{"compound": "Y-Ir-Ga compound YIrGa3", "space_group": "No. 221", "method": "r²SCAN", "Y 4d contribution to N(EF) in states per eV per Y atom": 0.48, "Ir 5d contribution to N(EF) in states per eV per Ir atom": 0.63, "Ga 4s contribution to N(EF) in states per eV per Ga atom": 0.054, "Ga 4p contribution to N(EF) in states per eV per Ga atom": 0.23}
{"compound": "Ba-Sr-Au compound BaSrAu", "space_group": "No. 61", "method": "r²SCAN", "absolute value of the nuclear quadrupole coupling constant of strontium [MHz]": 35.5, "frequency of the uppermost Sr NQR line [MHz]": 5.88}
{"compound": "Ta3MoCo2", "space_group": "Fmm2", "method": "r²SCAN", "optical absorption per unit volume of a small spherical particle in water between 400 and 700 nm [μm²/μm³]": 10, "optical absorption per unit volume of a small spherical particle in water between 700 and 1350 nm [μm²/μm³]": 3.5}
{"compound": "RbTmO2 (rubidium thulium oxide)", "space_group": "No. 166", "method": "r2SCAN shifted to the HSE06 gap", "remark": "4f levels left out", "direct absorption edge (α = 1 μm⁻¹) [eV]": 5.39, "calculated absorption onset energy minus bandgap [eV]": 0.23, "direct absorption edge (α = 10 μm⁻¹) [eV]": 5.68, "optical absorption coefficient for vertical transitions at a wavelength of 589 nm [per μm]": 0.00, "maximum theoretical PV efficiency for a 0.5-micrometer-thick absorber (direct absorption only) [%]": 0.0}
{"compound": "La5Ga2Sn5", "space_group": "C2/m", "method": "r²SCAN", "minimum gallium–tin bond distance d_min [Å]": 2.67, "first-neighbor distance r(Sn–Sn) [Å]": 3.07, "minimum lanthanum–gallium bond distance d_min [Å]": 3.24, "minimum lanthanum–tin bond distance d_min [Å]": 3.27}
{"compound": "Hf4Zn3Al", "space_group": "Pmm2", "method": "r²SCAN", "450 nm reflectance [%]": 39, "550 nm reflectance [%]": 43, "633 nm reflectance [%]": 47, "650 nm reflectance [%]": 48}
{"compound": "Mg-Ti-Co compound MgTi2Co2", "space_group": "No. 127", "method": "r²SCAN", "minimum titanium–cobalt bond distance d_min [Å]": 2.51, "minimum magnesium–cobalt bond distance d_min [Å]": 2.75}
{"compound": "Y-Mn-Ni compound YMnNi2", "space_group": "No. 166", "method": "r²SCAN", "Re εr at 633 nm wavelength": -4.1, "absorptive part ε2 of the complex permittivity for 633 nm light": 21}